Calculated properties

According to r2SCAN, ThIrAl (P-62m) has a net moment of 0.00 μB/atom. At the r2SCAN+rVV10 level, Fe2CuTlO4 (#148) shows a largest atomic moment of 3.51 μB, a magnetisation of 0.00 T and a lead of parallel spins over the best other order of -434 meV per magnetic atom. According to r2SCAN+U, FeNa2O3 (#36) has a density of 3.02 g/cm³. At the r2SCAN+U level, Fe2BaO4 (#4) shows a calculated least direct gap of 3.58 eV. At the r2SCAN level, BiPbO4 (#149) shows a net moment of 0.00 μB/atom. According to r2SCAN+rVV10, Ba2Rb2O3 (#12) has a volume of 25.2 Å³/atom. At the r2SCAN+rVV10 level, PtK2 (#225) shows a volume of 34.8 Å³/atom. At the r2SCAN level, CoNiYSrO5 (#99) shows a largest atomic moment of 2.52 μB, a magnetisation of 0.00 T, a size of the spin polarisation at Fermi level of 0.0 % and a lead of parallel spins over the best other order of -148 meV per magnetic atom. According to r2SCAN+D4, 3R-MoS2 (R3m) has a density of 4.89 g/cm³ and an energy above competing phases of -256 meV/atom. Experimentally, it has a density of 5.0098 g/cm³ (3R, single crystal). At the HSE06 level, Cu2RbI3 (#63) shows a calculated least direct gap of 3.50 eV. At the r2SCAN+U level, Co4MgLi3O8 (#2) shows a density of 4.92 g/cm³. At the r2SCAN+U+rVV10 level, Sr2CrMoO6 (I4/m) shows a density of 5.82 g/cm³ and an energy above competing phases of -9 meV/atom. According to PBE, IrPt8B (P-31m) has a density of 19.67 g/cm³, an energy above competing phases of 73 meV/atom, a cohesive energy of 5.79 eV/atom and a states at Fermi level of 1.26 per eV per atom. According to the study of doping limits (r2SCAN, against HSE06's band edges), Al2BaTe4 (#125) has a p-type doping limit above the valence-band top of 0.07 eV and a n-type doping limit below the conduction-band bottom of -0.06 eV. At the PBE level, full-Heusler VFe2Si (no spin) shows a calculated band gap of 0.00 eV. According to spin-polarised G0W0@HSE06 (with PBE+U's spin-orbit coupling added), MnAgF3 (#63) (start: HSE06) has a band gap by G0W0 from HSE06 with spin-orbit coupling of 4.55 eV and a splitting of the conduction edge between the spins by G0W0 from HSE06 with spin-orbit coupling of 0.00 eV. At the r2SCAN level, TaSbO4 (Pna21) shows a density of 7.49 g/cm³, an energy above competing phases of -35 meV/atom and a cohesive energy of 6.07 eV/atom. As measured, it has a density of 7.53 g/cm³ (stibiotantalite). According to r2SCAN, CuTiGe (#186) has a shear modulus of 79 GPa and a Young's modulus of 199 GPa. At the r2SCAN level, AuV3C (#63) shows a density of 9.44 g/cm³, a cohesive energy of 5.32 eV/atom and a states at Fermi level of 0.78 per eV per atom. At the r2SCAN+rVV10 level, Pb4Hg3Br10 (I422) shows an energy of formation of -0.79 eV/atom. At the r2SCAN+U level, MnFe3F12 (C2/c) shows a largest altermagnetic splitting of 0.02 eV, a mean altermagnetic splitting of 0.006 eV and a lead of the best altermagnetic order over the best other of 7.8 meV per magnetic atom. At the r2SCAN+rVV10 level, IrSeI (#12) shows a density of 8.58 g/cm³ and a cohesive energy of 4.15 eV/atom. At the r2SCAN+rVV10 level, Tl2PdCl6 (Fm-3m) shows a volume of 25.1 Å³/atom. At the r2SCAN level, InPt2Li (#139) shows a shear modulus of 56 GPa and a Young's modulus of 149 GPa. At the PBE+U level, Mn5SrO6 (#157) shows a volume of 15.0 Å³/atom. According to r2SCAN, IrY4 (#57) has a volume of 29.0 Å³/atom. At the HSE06 level, ReTiBa2O6 (#225) shows a volume of 12.8 Å³/atom. At the r2SCAN+rVV10 level, CuCs3Cl5 (#15) (remark: the magnetic order is undecided) shows a largest atomic moment of 0.58 μB, a magnetisation of 0.04 T and a lead of parallel spins over the best other order of 0.0 meV per magnetic atom. At the the Wannier-Mott model (on r2SCAN's masses and permittivity) level, Mg2NaPS (#156) shows a calculated binding energy of the exciton that the optical gap counts of 0.11 eV. According to r2SCAN, Na2CoSiO4 (Pc) has a volume of 12.5 Å³/atom. At the r2SCAN+rVV10 level, KGdSnTe4 (P21) shows a volume of 36.4 Å³/atom. According to r2SCAN+U, CoNi4O5 (#87) has an energy of formation of -1.23 eV/atom.